r2SCAN meta-GGA run on amorphous phase of In-Ga-Zn-O with 2:1:1 cation stoichiometry, O atom (neighbours Ga at 1.91 Å (which has 4 O), In at 2.21 Å (5 O), In at 2.22 Å (6 O), In at 2.29 Å (6 O); 3.23 Å from the defect) at an O vacancy holding one H (charge 0; as H on metal; the missing O was bonded to 2 In and 1 Ga; nearest metals In at 1.7 Å, Ga at 2.0 Å, In at 2.2 Å, Zn at 3.8 Å and In at 3.9 Å) (remark: a learned potential made the glass; it may ionize in a larger cell; this form is never the stable one in HSE06) finished: local s spin magnetization inside the PAW sphere = 0.008 electrons, α minus β p-electron population in the atom's PAW sphere = 0.066 electrons
r2SCAN+rVV10 run on H-terminated Si(110) (one H per surface Si atom), etch step (*Si)(*SiH)2Si(CH3) + HF(g) → (*Si)(*SiH)SiF(CH3) + *SiH2 (HF breaking the Si-Si chain bond), computational cell spanning 1.25 nm² in the surface plane (remark: not checked against measurements) finished: adsorption energy E_ads before reaction (negative = exothermic) = -0.19 eV, E_rxn (product minus isolated reactants) = 0.19 eV, reaction energy at the most favourable site found (product relative to separated reactants) = 0.08 eV
optB88-vdW//rev-vdW-DF2 run on the reaction Mo(Cp)* → Mo* + (Cp)* on Si-terminated Mo5Si3(110) (remark: this method puts whole depositions too far uphill) finished: ΔE of reaction with adsorbates at infinite separation = 2.57 eV
optB88-vdW//rev-vdW-DF2 run on reaction AlH(Me-amd)* → AlH* + Me-amd* on Al-terminated NiAl(100), Me-amd: N,N'-dimethylacetamidinate (remark: this method puts whole depositions too far uphill) finished: ΔE of reaction with adsorbates at infinite separation = -0.24 eV
PW6B95-D3(BJ)//ωB97X-D3(BJ) run on ligand-transfer intermediate in the gas-phase reaction WHCl5 + BH3 → WH2Cl4 + BH2Cl, S = 0, new bonds formed and old bonds not yet broken (remark: not checked against measurements) finished: enthalpy at 298 K with respect to the infinitely separated reactants = -133.9 kJ/mol
r2SCAN+rVV10 run on initially bare tetragonal SrTiO3(001), TiO2-ended, after adsorbing 0.8 HCl per nm², reaction HCl(g) → HCl(surface, split or whole), 1.21 nm² cell (remark: not checked against measurements) finished: mean ΔE_rxn from zero up to this coverage = -1.94 eV
HSE06 on r2SCAN geometries run on amorphous phase of In-Ga-Zn-O with 2:1:3 cation stoichiometry, Zn atom (bonded to 4 O; 3.86 Å from the defect) at an O vacancy holding two H (charge 0; as two H on metals; the missing O was bonded to 3 In and 1 Zn; nearest metals In at 2.0 Å, In at 2.1 Å, Zn at 2.5 Å, In at 2.6 Å and Zn at 3.2 Å) (remark: such values missed their lab check; a learned potential made the glass) finished: QCC C_Q for Zn-67 = 23.8 MHz
harmonic transition-state theory on rev-vdW-DF2 run on (CH3)2NNH2* → CH3N(CH2)NH2* + H* on Ru(0001) precovered with 1.3 cod nm⁻², 1.59 nm² cell, cod: 1,5-cyclooctadiene (remark: this method missed its lab check on clean surfaces' barriers; any barrier to entering the layer is left out; may be too fast, as any rise to the separated fragments isn't counted) finished: log10(s_r) at 300 °C, with s_r the reactive sticking coefficient without blocking by the layer = 0.0